Computed values

formula	space group	method	result
KGa3	I-4m2	r²SCAN	mean Bader charge (K) 0.76 e; mean Bader charge (Ga) -0.25 e
KTl3Mo2O8	P-3m1	r²SCAN	mean Bader charge (K) 0.87 e; mean Bader charge (Tl) 0.81 e; mean Bader charge (Mo) 2.67 e; mean Bader charge (O) -1.08 e
MnRuRhSn	F-43m	r²SCAN	mean Bader charge (Mn) 0.84 e; mean Bader charge (Ru) -0.68 e; mean Bader charge (Rh) -0.78 e; mean Bader charge (Sn) 0.62 e
NiBi3	P21/m	r2SCAN+rVV10	mean Bader charge (Ni) -0.29 e; mean Bader charge (Bi) 0.10 e
Nb3CS3	P21/m	r²SCAN	mean Bader charge (Nb) 1.65 e; mean Bader charge (C) -1.91 e; mean Bader charge (S) -1.01 e
SrIr2GaSn	P4/nmm	r²SCAN	mean Bader charge (Sr) 1.42 e; mean Bader charge (Ir) -1.20 e; mean Bader charge (Ga) 0.48 e; mean Bader charge (Sn) 0.50 e
Ba2ZnGa7	P-4m2	r²SCAN	mean Bader charge (Ba) 1.20 e; mean Bader charge (Zn) -0.14 e; mean Bader charge (Ga) -0.32 e
Ba2YMoO6	C2/m	r2SCAN+U	mean Bader charge (Ba) 1.58 e; mean Bader charge (Y) 2.20 e; mean Bader charge (Mo) 2.67 e; mean Bader charge (O) -1.34 e
TlNpPuO6	C2/m	r2SCAN+U	mean Bader charge (Tl) 0.85 e; mean Bader charge (Np) 2.88 e; mean Bader charge (Pu) 2.66 e; mean Bader charge (O) -1.06 e
Ba2TeBr2	P-3m1	r2SCAN+rVV10	mean Bader charge (Ba) 1.50 e; mean Bader charge (Te) -1.41 e; mean Bader charge (Br) -0.80 e
Ba3Lu2O5F2	I4/mmm	r²SCAN	mean Bader charge (Ba) 1.57 e; mean Bader charge (Lu) 2.14 e; mean Bader charge (O) -1.45 e; mean Bader charge (F) -0.88 e
BaLaCo4As4	P4/mmm	r²SCAN	mean Bader charge (Ba) 1.31 e; mean Bader charge (La) 1.53 e; mean Bader charge (Co) 0.07 e; mean Bader charge (As) -0.77 e
Sc3Pd4Ag	R-3m	r²SCAN	mean Bader charge (Sc) 1.63 e; mean Bader charge (Pd) -1.15 e; mean Bader charge (Ag) -0.27 e
Cs2SiH5F	I4mm	r²SCAN	mean Bader charge (Cs) 0.85 e; mean Bader charge (Si) 2.90 e; mean Bader charge (H) -0.74 e; mean Bader charge (F) -0.91 e
KYMgBr6	P-31c	r2SCAN+rVV10	mean Bader charge (K) 0.86 e; mean Bader charge (Y) 2.10 e; mean Bader charge (Mg) 1.72 e; mean Bader charge (Br) -0.78 e
Hf4In3	P6/mmm	r²SCAN	mean Bader charge (Hf) 0.64 e; mean Bader charge (In) -0.85 e